{"compound": "La2Mn3CuGe4", "space_group": "P-4m2, #115", "method": "r²SCAN", "d ln M/d ln V": 0.53, "bulk modulus −V(∂P/∂V) [GPa]": 83.6}
{"compound": "Tl2Ca(SeO3)2", "space_group": "C2/m, #12", "method": "r²SCAN+rVV10", "m_h* (DOS) [mₑ]": 2.2, "effective valence band density of states (300 K) [cm^-3]": 8.5e+19, "energy separation between the two highest valence bands [eV]": 0.32}
{"compound": "Sc2Rh2Ga3", "space_group": "C2/m, #12", "method": "r²SCAN", "small-sphere absorption in water over the 400–700 nm range [μm²/μm³]": 16, "small-sphere absorption in water over the 700–1350 nm range [μm²/μm³]": 5.7}
{"compound": "Na2InO2F", "space_group": "Pmmn, #59", "method": "r²SCAN", "electric field gradient V_zz at In [×10²¹ V/m²]": 12.1, "In-site field-gradient asymmetry parameter": 0.56, "unsigned quadrupole coupling constant (QCC) of In [MHz]": 225, "highest In NQR frequency [MHz]": 36.5, "electric field gradient V_zz at F [×10²¹ V/m²]": 0.30, "F-site field-gradient asymmetry parameter": 0.50}
{"compound": "FeRh5", "space_group": "C2/m", "method": "r²SCAN", "enthalpy of formation [eV/atom]": -0.1}
{"compound": "Tl2NiAs2O6", "space_group": "P-1, #2", "method": "r²SCAN+U+rVV10 shifted to the HSE06 gap", "direct optical absorption onset E_onset at 1 μm⁻¹ [eV]": 3.36, "computed optical absorption onset relative to E_g [eV]": 0.08, "direct optical absorption onset E_onset at 10 μm⁻¹ [eV]": 4.07, "coefficient of direct absorption for 589 nm light [per μm]": 0.00, "ideal solar conversion efficiency of a 0.5 micron thick PV cell without phonon-assisted absorption [%]": 1.4}
{"compound": "AgSn2Bi", "space_group": "P4/mmm", "method": "r²SCAN+rVV10", "bare intraband plasma frequency ħω_p [eV]": 8.31, "unscreened plasma energy (minimum over polarisation directions) [eV]": 6.90, "lowest plasmon energy ħω_pl [eV]": 12.69, "−ε′/ε″ (633 nm)": 1.1, "fraction of incident sunlight absorbed by an opaque specimen [%]": 18, "VLT (10 nm film) [%]": 14}
{"compound": "Ca2Ni3CuSb4", "space_group": "P-4m2, #115", "method": "r²SCAN", "small-sphere absorption in water over the 400–700 nm range [μm²/μm³]": 19, "small-sphere absorption in water over the 700–1350 nm range [μm²/μm³]": 9.3}
{"compound": "C14H8N6O4Pb", "space_group": "P2_12_12, #18", "method": "r²SCAN+rVV10", "Pb 6s electron count per atom (filled states)": 1.9, "occupied Pb 6s band centre relative to the VBM [eV]": -6.01, "Pb 6p electron count per atom (filled states)": 0.9, "occupied Pb 6p band centre relative to the VBM [eV]": -3.91, "C 2p electron count per atom (filled states)": 2.3, "occupied C 2p band centre relative to the VBM [eV]": -5.57}
{"compound": "Sc2Se3", "space_group": "R-3c, #167", "method": "r²SCAN", "ratio of bulk to shear moduli (K/G)": 2.16, "P-wave velocity V_P [km/s]": 5.10, "v_t [km/s]": 2.73, "Debye velocity [km/s]": 3.05, "Debye temperature θ_D [K]": 313, "κ_ph,min [W/m-K]": 0.70}
{"compound": "Ag2ScAlO4", "space_group": "P-3m1, #164", "method": "r²SCAN", "energy separation between the two highest valence bands [eV]": 0.05}
{"compound": "Ba2GaBi5", "space_group": "I4mm, #107", "method": "r²SCAN+rVV10", "DOS at the Fermi level [per eV per atom]": 0.48}
{"compound": "Sc6RuRh", "space_group": "I4/mmm, #139", "method": "r²SCAN", "Sc–Rh nearest-neighbor distance [angstrom]": 2.77, "Sc–Ru nearest-neighbor distance [angstrom]": 2.77, "shortest Sc–Sc bond length [angstrom]": 3.09}
{"compound": "KCaAsCl6", "space_group": "P312, #149", "method": "HSE06", "computed smallest valence-to-conduction band separation at the same k-point [eV]": 4.50, "computed SOC-corrected band gap [eV]": 4.37, "computed direct gap E_g,dir with spin-orbit coupling included [eV]": 4.39}
{"compound": "Pd3In8Ga", "space_group": "Pm-3m, #221", "method": "r²SCAN", "real part of the dielectric function at 633 nm": -16, "imaginary permittivity ε″ at 633 nm": 27}
{"compound": "NdRu2B2", "space_group": "Fddd, #70", "method": "r²SCAN", "reflectivity at 450 nm [%]": 49, "reflectivity at 550 nm [%]": 52, "reflectivity at 633 nm [%]": 53, "reflectivity at 650 nm [%]": 53}